DFT results

## Rh(cyclo[CCHCHCHCH])(C2H4)2 adsorbed on Al/Rh-terminated RhAl(110)
optB88-vdW//rev-vdW-DF2 results
remark: the same calculation in rev-vdW-DF2 missed its lab check
formation energy, ΔE_form, using solid Rh, CH4 gas and H2 gas as references: 9.03 eV

## α-quartz SiO2(0001) surface with 9.7 F atoms/nm², etch step (*O)2SiF2 + HF(g) → (*O)SiF3 + *OH (HF breaking the Si-O back bond), 1.44 nm² supercell
r²SCAN+rVV10 results
remark: charges from the smooth valence density
net atomic charge of the reacting O in the TS from Bader analysis: -1.56 e
net atomic charge of the reacting Si in the TS from Bader analysis: 3.29 e
net atomic charge of the reacting F in the TS from Bader analysis: -0.78 e
net atomic charge of the reacting H in the TS from Bader analysis: 0.70 e

## SiH2Cl2* dissociation to SiHCl2* + H* at the (111) surface of iridium
optB88-vdW//rev-vdW-DF2 results
remark: the same calculation in rev-vdW-DF2 missed its lab check; it probably has a faster way to split; no saddle, as the path falls straight to the products; a reactant or product has no intact minimum
E_max(proposed path) − E(gas-phase reactant): -1.13 eV

## amorphous InGaZnO4 (cooled at 3 K/ps), In atom (bonded to 5 O at 2.01 to 2.35 Å), defect-free, quenched sample 7
r²SCAN with semicore states results
remark: such values missed their lab check, which had only other elements; a learned potential made the glass
¹¹⁵In quadrupolar coupling constant C_Q: -356 MHz

## aqueous [Ga(C7H5O2)(H2O)5]²⁺, octahedral, singlet, ligand bound by 1 carboxyl O; ligand, in any protonation state: benzoate
ωB97M-V/SMD//B3LYP-D4 with no outer waters results
WBI(Ga–O_carboxyl): 0.49
smallest Ga–O(water) Wiberg bond index (WBI): 0.38
Ga–H₂O Wiberg bond order (highest value): 0.42

## H_i in a-In-Ga-O (In:Ga = 2:1), sample #8, 180 atoms
HSE06 (relaxed in HSE06) results
remark: a learned potential made the glass; not checked against measurements; the RPA puts such levels lower in energy
thermodynamic transition level (+1/-1) below E_C (most favorable site per charge state, only hydride configurations at q = -1): -1.23 eV
+1/-1 transition level depth below the conduction band edge, from the global-minimum site of each charge state: -0.86 eV

## Rh(CO) adsorbed on Rh(111)
optB88-vdW//rev-vdW-DF2 results
remark: the same calculation in rev-vdW-DF2 missed its lab check
formation energy w.r.t. Rh(s) + CH4(g) + H2O(g) + H2(g): 1.92 eV

## C15 Ir2Y, after r2SCAN structural relaxation
r²SCAN + SOC results
⟨v_F⟩: 2.44 ×10⁵ m/s

## Ta4N5 (I4/m), Si on N's site, the lowest of the inequivalent sites, rich limits set by the pure elements or spontaneous vacancies, ignoring other compounds
RPBE on r²SCAN geometries results
remark: not checked against measurements
Si impurity formation energy in the Ta-rich limit, referenced to bulk Si: 2.70 eV
Si impurity formation energy in the N-rich limit, referenced to bulk Si: 4.11 eV

## an isolated pair of neutral Sc and Tc atoms, lowest electronic state found, spin-unrestricted
scalar-relativistic r²SCAN results
expectation value of the total spin-squared operator S² at r = 2 Å: 2.33

## gaseous HfH(NMe2), name: (dimethylamido)hydridohafnium
B2GP-PLYP-D3(BJ)//ωB97X-D3(BJ) results
remark: not checked against measurements; spin-contaminated
anion vertical detachment energy: 0.18 eV

## gas-phase dissociative ionization e⁻ + HtBu-amd → (CH3)3CNHC(CH2)NC(CH3)3 + H⁺ + 2 e⁻, parent molecule: N,N'-di-tert-butylacetamidine
PBE0-D3(BJ)//ωB97X-D3(BJ) results
0 K thermochemical threshold energy: 17.57 eV